1. Ti2PtNi2 (space group P4/mbm), (100) surface, 10.1 Å film: DFT (PBEsol) density of electronic states g(E) within roughly 0.2 eV on either side of the Fermi level 0.728 states/eV per atom
2. monoclinic nickel silver tin antimonide Ni3AgSn2Sb (space group Cm, No. 8): DFT (PBEsol) density of electronic states g(E) within roughly 0.2 eV on either side of the Fermi level 0.467 states/eV per atom, modulus of rigidity (Hill average) 41.49 GPa, Young's modulus E in the Hill approximation 111.2 GPa, ν_VRH 0.340, isotropic aggregate VP 4.354 km s⁻¹, S-wave velocity of the polycrystalline material 2.143 km s⁻¹